According to SevenNet-0 (machine-learned potential), β-cobalt aluminide (under 20 GPa) has a mean atomic volume of 11 Å³ per atom.
At the PBEsol level, Sc$_{2}$GaAl$_{2}$N$_{5}$ (R$\bar{3}$m, No. 166) shows an elastic constant C$_{13}$ of 90.36 GPa, an elastic constant C$_{33}$ of 523.4 GPa, an elastic constant C$_{44}$ of 146.3 GPa, a Hill-averaged Poisson ratio of 0.217, a v$_{L}$ (polycrystal) of 9.585 km/s and a transverse sound velocity v$_{t}$ of the polycrystalline aggregate of 5.765 km/s.
At the SCAN level, Ni2GeSi (Pmn21) (on the lattice of Pd2GeSi) shows a calculated energy gap of 0.0 eV.
According to PBEsol, SnGeSSe (Pm) (-1% biaxial strain in the (001) plane) has an effective mass of electrons of 0.22 m₀.
According to WC, WN (tungsten mononitride) (P6$_{3}$mc, No. 186) has an E$_{f}$ of -0.2 eV atom⁻¹. Experimentally, WN (δ, WC-type, P-6m2) has a formation enthalpy of -24.5 kJ/mol (298 K).
At the PBE+D3(BJ) level, 3R-TaS2 (R3m) shows a volumetric mass density of 7.246 g/cc, a mean nearest-neighbour (NN) spacing of 2.468 angstrom, a lattice parameter along the a axis of 3.301 angstrom, a c-axis lattice parameter of 17.85 angstrom and an avg. NN distance at the Ta site (6 neighbors) of 2.469 angstrom. In experiments on it, a = 3.32, c = 17.9 Å (3R). In experiments on TaS2 (trigonal), the density is 7.16 g/cm³ (powder, x-ray diffraction).
According to PBE+U, Na$_{2}$MnNiF$_{7}$ (Imma, No. 74) has an E$_{f}$ of -2.8 eV atom⁻¹.
According to PW91, TaTiGe$_{2}$Si$_{2}$ (F222, No. 22) (remark: doubtful: it includes the strain energy of another functional's geometry) has an E$_{f}$ of -0.4 eV atom⁻¹.
At the LDA level, NiSe (nickel selenide) (F$\bar{4}$3m, No. 216) shows an elastic constant C$_{44}$ of 17.37 GPa, a Hill-averaged Poisson ratio of 0.447, a v$_{L}$ (polycrystal) of 4.512 km/s, a transverse sound velocity v$_{t}$ of the polycrystalline aggregate of 1.399 km/s and an elastic-constant Debye temperature T$_{D}$ of 182.5 K.
According to EAM (force field), TiW (P2$_{1}$/m, No. 11) (+1% biaxial strain parallel to (001)) has a lowest zone-center optical phonon frequency (negative if imaginary) of 94.90 cm^-1.
At the PET-OMAD-S (machine-learned potential) level, Hf2WMo3N6 (P3m1) (-0.75% biaxial strain in the (0001) plane) shows a mean atomic volume of 10 Å³ per atom.
At the LDA level, a freestanding sheet of PbSn$_{3}$O$_{4}$ (ε = +2.4% along the shortest lattice translation, zero transverse strain) (remark: doubtful) shows a CBM depth below vacuum of 2.4 eV.